First-principles data

DFT (PBEsol) gives a single Cu adatom on Cu(100) with Ge in a quarter of its top layer (remark: not checked against measurements; the added element's arrangement is assumed) a lowest hopping diffusion barrier of 0.626 eV and an E_exch, barrier for swapping with a top-layer atom of 0.360 eV.